r²SCAN run on TcScK2O6 [#225] finished: electronic permittivity = 6.11, lowest optical vibration = 143 cm⁻¹, highest vibration at Γ, with the longitudinal shift = 847 cm⁻¹, largest principal refractive index = 2.47, largest principal Born charge of Sc = 6.54 e
r2SCAN+rVV10 run on AuI2Cl [P-421m] finished: net magnetic moment = 0.00 μB/atom
r²SCAN run on YB3O6 (yttrium metaborate) [#176] finished: formation energy = -2.88 eV/atom
strained cells' levels (r2SCAN, without spin-orbit coupling) run on MgLi2H4 [#65], temperature: 600, bands: hse06, carriers: holes, doping: 21 finished: holes' deformation potential = 1.8 eV
r²SCAN run on ReNaN2 [#160] finished: density = 9.38 g/cm³, energy above competing phases = 10 meV/atom, cohesive energy = 5.03 eV/atom
r²SCAN run on Hf2Ni3Bi3 [Imm2] finished: formation energy = -0.30 eV/atom
r²SCAN run on Sb2O2ICl [#12] finished: calculated band gap = 2.52 eV
r2SCAN+rVV10 run on Sr3NbAs3O [Pnma] finished: net magnetic moment = 0.00 μB/atom
r2SCAN+rVV10 run on KCrH3 [Pm-3m] finished: formation energy = -0.17 eV/atom
r²SCAN run on Rh2MnMo [#51] finished: net magnetic moment = 0.00 μB/atom
r2SCAN+rVV10 run on PdBiTe [#156] finished: formation energy = -0.30 eV/atom
an optimally tuned hybrid (PBE-based, with a spin-orbit correction) run on ZrCaNa2O4 [#1] finished: calculated excess of the least direct gap over the band gap, by the optimally tuned hybrid = 0.04 eV